HISS predicts that oxygen-vacancy–nitrogen complex near the interface of an amorphous SiO2 film on amorphous InGaZnO4 (6.3 Å into the amorphous InGaZnO4 from interface 2) (remark: one site in one model; the glass itself may hold the carrier; includes a wider rearrangement of the stack; an unsure charge correction; the same calculation in HSE06 missed its lab check) has an E(+3/+2) − EV, with EV of amorphous InGaZnO4 of 2.75 eV. HSE gives O-site N near the a-Al2O3/a-InGaZnO4 interface (2.5 Å into the amorphous InGaZnO4 from interface 1) (remark: one site in one model; a metastable level; the glass itself may hold the carrier; this method missed its lab check) an E(0/-1) − EV, with EV of amorphous InGaZnO4 of 1.67 eV.